First-principles data

Q: What does DD-RSH-CAM give for Mg on the Al site (MgAl) in orthorhombic AlGa2N3 (Imm2, No. 44) (remark: further charges may be stable)?
A: The transition level above valence band (0/-1) is 1.01 eV and the transition level below conduction band (0/-1) is 3.31 eV.

Q: What does HSE06 give for a H interstitial defect (H(i)) in monoclinic CdMgO2 (Cm, No. 8)?
A: The transition level above valence band (+1/0) is 2.36 eV and the transition level below conduction band (+1/0) is 0.06 eV.